Computed values

clean Ru(0001) versus OH/NH-terminated β-Si₃N₄(0001) (6.0 and 6.0 nm⁻², respectively), initial uptake of bis(ethylcyclopentadienyl)ruthenium after the inhibitor bis(dimethylamino)dimethylsilane (100 Pa; a full layer wherever it stays), gas-phase precursor at a pressure of 10 Pa by transition-state theory on optB88-vdW//r²SCAN+rVV10 (no better than guessing on published processes) (remark: r2SCAN+rVV10 missed its lab check on sticking probabilities; first steps on ideal surfaces, not a film's selectivity; the slab has a lower form; this approach missed its lab check on selectivity; uptake on Ru(0001) is rough; uptake on hydroxylated Si3N4 may be too low) => log₁₀(r(Ru(0001))/r(hydroxylated Si₃N₄)), T = 150 °C 41.2, log₁₀(r(Ru(0001))/r(hydroxylated Si₃N₄)), T = 250 °C 33.3, log₁₀(r(Ru(0001))/r(hydroxylated Si₃N₄)), T = 350 °C 27.9